Heusler Cu2ScAl / r2SCAN meta-GGA (remark: not checked against measurements) / Sc-s fraction of the projected DOS at the Fermi energy: 1 % / Sc d contribution to the projected density of states at the Fermi level: 47 % / Al-s fraction of the projected DOS at the Fermi energy: 1 % / PDOS_Al-p(E_F)/ΣPDOS(E_F): 23 % / Cu-s fraction of the projected DOS at the Fermi energy: 5 % / PDOS_Cu-p(E_F)/ΣPDOS(E_F): 7 %
hydroxylated m-ZrO2(-111) surface (4.5 bridging OH/nm²), reaction C3H9Si* + H2O → C3H10OSi + H* at a full inhibitor layer of (dimethylamino)trimethylsilane (bound by SiMe3(NMe2) + H* → SiC3H9* + C2H7N; 3.0 per nm²), surface cell area 1.33 nm², p = 10 Pa / transition-state theory on HSE06-D3(BJ)//r2SCAN+rVV10 (remark: r2SCAN+rVV10 missed its lab check on layers' densities and losses; a lower path may exist; with estimated vibrations) / log10 k_fwd (k_fwd in s⁻¹, adsorbed reactant) at 250 °C: -0.3
gaseous Ir((CH3)3CNH)F5 / r2SCAN-D4//ωB97X-D3(BJ) (remark: spin-contaminated; strong spin-orbit coupling is left out) / energy of the quartet relative to the doublet: 2.1 kJ/mol
α-Al2O3, interstitial Au (Au_i), net magnetization 0 μB (q = +5), 1 μB (q = +4) / DD-r2SCAN (remark: the same atoms are lower as another defect; one charge is never the lowest (negative U); an unsure charge correction; such barriers missed their lab check, and real ones can be far lower) / classical activation energy for hole capture at charge +4, from the CC diagram: 0.05 eV / E_b (Marcus), hole capture, q = +4: 0.05 eV
beta-Si3N4 (P63/m), C on Si's site next to P on Si's site, charge -3 / r2SCAN meta-GGA (remark: such values missed their lab check) / initial-state N 1s core-level binding-energy shift relative to the perfect crystal (single atom 1.7 Å from the defect center, lower value of the 2 inequivalent sites at that distance): -1.24 eV / N 1s BE(defective) − BE(pristine), initial state only, single atom, higher-valued of 2 kinds of site at 1.7 Å from the defect centre: -1.12 eV / initial-state N 1s BE shift vs. pristine bulk (one atom, 1.8 Å from defect center): -2.91 eV / initial-state N 1s core-level binding-energy shift relative to the perfect crystal (single atom 2.4 Å from the defect center, lower value of the 2 inequivalent sites at that distance): -0.70 eV / N 1s BE(defective) − BE(pristine), initial state only, single atom, higher-valued of 2 kinds of site at 2.4 Å from the defect centre: -0.52 eV / initial-state Si 2p BE shift vs. pristine bulk (one atom, 2.5 Å from defect center): -1.20 eV
Hf0.5Zr0.5O2 in the polar orthorhombic Pca2_1 structure with Al replacing 6.25% and Gd replacing 6.25% of the cations, charge-balanced by vacancies on 3.12% of the O sites, zero stress, single Hf14Zr14Al2Gd2O62 SQS, single domain, axis 1 ∥ long axis, axis 3 ∥ P (fluorite reference) / r2SCAN+rVV10 (remark: not checked against measurements) / C11: 319 GPa / C22: 381 GPa / C33: 362 GPa / C23: 130 GPa / C13: 122 GPa / C12: 148 GPa
Si(100)-(2×1), with one H on each dimer atom, etch step (*Ge)(*Si)(*SiH)SiH + HCl(g) → (*Ge)(*SiH)SiHCl + *SiH (HCl breaking the Si-Si back bond; Ge in place of one of the site's Si neighbours), 1.18 nm² cell / r2SCAN+rVV10 (remark: other bonds change too) / ΔE_ZPE for the barrier measured from the adsorbed state: -0.03 eV / zero-point correction to the apparent activation barrier, measured from the separated reactants: 0.00 eV / zero-point contribution to the reaction energy, referenced to the separated reactants and taken to the product: 0.07 eV
gas-phase reaction GeH3(OiPr) → GeH3 + OiPr / CCSD(T)//PBE0-D3(BJ) (remark: not checked against measurements) / bond dissociation enthalpy at 298 K: 374.2 kJ mol⁻¹